Computed values

crystal; system; functional; remark; defect charge q stable over the whole Si0.75Ge0.25 bandgap [e]
O vacancy in the near-interface region of SiO2 on strained Si0.75Ge0.25(001) (matched to Si); interface 1, depth 5.6 Å into a-SiO2, 2 silicon neighbors; HISS; "one site in one model; shallow levels aren't counted"; 0.00